DFT results

When a (101) slab of palladinite (PdO) is calculated with DFT-r2SCAN, the surface energy is 1.13 J/m^2.
When ScCdSbTe (P63mc) is calculated with DFT-r2SCAN, the shear modulus is 20 GPa and the Young's modulus is 54 GPa.
We ran DFT-HSE06 on BaMgSnWO6 (R3m) and found that its calculated smallest direct gap is 3.45 eV.
When Ni2AlSi3 (nickel aluminum silicide) (R3m) is calculated with DFT-r2SCAN, the phonon-limited resistivity at 300 K along the most conductive direction (r2SCAN, with any spin-orbit correction) is 5.34 μΩ-cm.
When LiDy4MgHfTaO12 (P-1) is calculated with r2SCAN+rVV10, the formation enthalpy is -3.62 eV per atom.
When Tm3Mg11 (Immm) is calculated with r2SCAN, for the best-conducting or the mean polarisation, the Epl of the lowest plasmon mode (best-conducting or average polarization) is 11.42 eV.
We ran DFT-r2SCAN on Pa2PbC (P63/mmc) and found that its calculated energy band gap is 0.00 eV.
When Ni3Zr4S8 (nickel zirconium sulfide) (P3m1) is calculated with DFT-r2SCAN, the calculated energy band gap is 0.17 eV.
When CoAu2AlO4 (cobalt gold aluminum oxide) (R-3m) is calculated with DFT-r2SCAN, the mass density is 10.22 g/cm³, the formation energy with respect to competing phases is 5 meV atom⁻¹ and the crystal binding energy relative to isolated atoms is 4.80 eV per atom.
When Be3TeS2 (Cmc21) (temperature: 300) is calculated with Boltzmann equation in r2SCAN+rVV10, the lattice thermal conductivity (κxx + κyy + κzz)/3 at 300 K (r2SCAN, BTE) is 31.50 W/m·K, the κ_lat along the lowest-conductivity axis (T = 300 K, r2SCAN+rVV10) is 28.2 W/m·K, the lattice thermal conductivity anisotropy ratio κ_max/κ_min at 300 K (BTE, r2SCAN) is 1.27, the mean relative phonon linewidth at 300 K (BTE, r2SCAN) is 0.37 % and the wave-like tunneling fraction of the lattice thermal conductivity at 300 K from the Boltzmann transport equation with r2SCAN is 0.36 %.
We ran DFT-r2SCAN on Ta4Ru2C (Fd-3m) and found that its cell volume per atom is 15.0 A^3/atom.
When Cs7Lu3Ga4HfO16 (P-4) is calculated with r2SCANh, the cell volume per atom is 20.7 A^3/atom.
We ran r2SCAN+rVV10 on the (113) α-HgI2 surface (P42/nmc) and found that its surface energy is 0.22 J/m^2.
We ran DFT-r2SCAN on WH2 (tungsten hydride) (P63mc) and found that its formation enthalpy is 0.28 eV per atom.
When the (011) LiGeTe2 surface (P-1) is calculated with DFT-r2SCAN, the surface energy is 0.15 J/m^2.
We ran r2SCAN+DMFT at 600 K with a fixed double counting on the Sr-La-Mn-Sn compound SrLa3Mn4Sn4 (P4/nmm) (double counting: fixed, bands: r2scan, kelvin: 600, wavelength: 5000) and found that its paramagnetic gap from the DMFT optics calculation is 0.0 eV, its DMFT reflectance at 5000 nm is 72 %, its optical absorption coefficient α at λ = 5000 nm (DMFT) is 15.0 per μm, its DMFT optical spectral weight below 0.5 eV relative to band theory is 51 %, its solar absorptance αs of a planar surface (DMFT) is 53 % and its DMFT-calculated visible light transmission (VLT) through a 10 nm metal layer is 32 %.
We ran r2SCAN, for the best-conducting or the mean polarisation on Sr3FeVReO9 (P4mm) (wavelength: 555, thickness: 200) and found that its Epl of the lowest plasmon mode (best-conducting or average polarization) is 0.63 eV.
When MoNiB (molybdenum nickel boride) (Pnma) is calculated with Meep, on r2SCAN, the wire-grid PER at 365 nm is 35.9 dB and the wire-grid polarizer transmittance at 365 nm is 65 %.
When MgInGaSnN4 (Pc) is calculated with r2SCANh, the calculated smallest direct gap is 1.95 eV, the bandgap calculated with spin–orbit coupling (SOC) is 1.95 eV, the mass density is 5.90 g/cm³ and the formation energy with respect to competing phases is 11 meV atom⁻¹.
We ran DFT-r2SCAN on the (111) surface of Cs2RbTa3O6(BO3)2 (Amm2) and found that its surface energy is 0.96 J/m^2.
When RbNa2Sc(PO4)2 (P-3m1) is calculated with DFT-r2SCAN, the mass density is 3.35 g/cm³, the formation energy with respect to competing phases is 12 meV atom⁻¹ and the crystal binding energy relative to isolated atoms is 5.34 eV per atom.
When a (211) slab of Cu-In compound Cu3In7 (Im-3m) is calculated with DFT-r2SCAN, the surface energy is 0.55 J/m^2.
We ran r2SCAN+U on KNiO2 (potassium nickel oxide) (Pbca) and found that its cell volume per atom is 14.8 A^3/atom.
We ran r2SCAN+rVV10 on CaHf3S6 (calcium hafnium sulfide) (I41/amd) and found that its shear modulus is 43 GPa and its Young's modulus is 106 GPa.